First-principles data

DFT-LDA gives Zr<sub>3</sub>Ti<sub>3</sub>Hg<sub>2</sub> (No. 155) (+1% biaxial strain in the (10-10) plane) a lattice parameter c of 9.268 angstrom, a theoretical density of 9.093 g/cc, a nearest-neighbor distance averaged over all atoms of 2.719 angstrom, a smallest first-neighbour distance of zirconium of 2.642 angstrom, a largest Zr–ligand distance in the first coordination shell of 3.317 angstrom and a strain perpendicular to the (10-10) plane of -0.843 %.